DFT results

ωB97M-V//ωB97X-D3(BJ) run on gaseous InMeI2, name: diiodo(methyl)indium finished: I 5p character of the orbital vacated on vertical ionization = 96 %, r_rms of the orbital vacated on vertical ionisation = 2.1 Å
ωB97M-V//ωB97X-D3(BJ) run on gaseous [LiI]2, name: lithium iodide dimer finished: I 5p character of the orbital vacated on vertical ionization = 100 %, r_rms of the orbital vacated on vertical ionisation = 2.5 Å
ωB97M-V//ωB97X-D3(BJ) run on gaseous SiI(NMe2), name: (dimethylamido)iodosilicon finished: I 5p character of the orbital vacated on vertical ionization = 40 %, Si 3p character of the orbital vacated on vertical ionization = 28 %, Si 3s character of the orbital vacated on vertical ionization = 25 %, r_rms of the orbital vacated on vertical ionisation = 2.1 Å
ωB97M-V//ωB97X-D3(BJ) run on gaseous CFClBrI, name: bromochlorofluoroiodomethane finished: I 5p character of the orbital vacated on vertical ionization = 83 %, Br 4p character of the orbital vacated on vertical ionization = 14 %, r_rms of the orbital vacated on vertical ionisation = 1.9 Å
ωB97M-V//ωB97X-D3(BJ) run on gaseous POI2, name: diiodooxophosphorus finished: I 5p character of the orbital vacated on vertical ionization = 44 %, P 3p character of the orbital vacated on vertical ionization = 21 %, O 2p character of the orbital vacated on vertical ionization = 17 %, P 3s character of the orbital vacated on vertical ionization = 14 %, r_rms of the orbital vacated on vertical ionisation = 2.2 Å
ωB97M-V//ωB97X-D3(BJ) run on gaseous GaMe2I, name: iododimethylgallium finished: I 5p character of the orbital vacated on vertical ionization = 86 %, C 2p character of the orbital vacated on vertical ionization = 11 %, r_rms of the orbital vacated on vertical ionisation = 1.9 Å
ωB97M-V//ωB97X-D3(BJ) run on gaseous CF2I2, name: difluorodiiodomethane finished: I 5p character of the orbital vacated on vertical ionization = 100 %, r_rms of the orbital vacated on vertical ionisation = 2.3 Å
ωB97M-V//ωB97X-D3(BJ) run on gaseous SiHBrI2, name: bromodiiodosilane finished: I 5p character of the orbital vacated on vertical ionization = 97 %, r_rms of the orbital vacated on vertical ionisation = 2.5 Å
ωB97M-V//ωB97X-D3(BJ) run on gaseous SnFI2, name: fluorodiiodotin finished: I 5p character of the orbital vacated on vertical ionization = 44 %, Sn 5p character of the orbital vacated on vertical ionization = 24 %, Sn 5s character of the orbital vacated on vertical ionization = 23 %, F 2p character of the orbital vacated on vertical ionization = 5 %, r_rms of the orbital vacated on vertical ionisation = 2.4 Å
ωB97M-V//ωB97X-D3(BJ) run on gaseous SnMe2I2, name: diiododimethyltin finished: I 5p character of the orbital vacated on vertical ionization = 99 %, r_rms of the orbital vacated on vertical ionisation = 2.6 Å